First-principles data

LDA predicts that TaWMo2 [Fm-3m] has a density of electronic states g(E) within roughly 0.2 eV on either side of the Fermi level of 0.450 states/eV per atom and a Fermi-surface average of vF of 7.078 10⁵ m/s.

rev-vdW-DF2 predicts that HfReS2Se2 [#156] has a density of electronic states g(E) within roughly 0.2 eV on either side of the Fermi level of 0.541 states/eV per atom.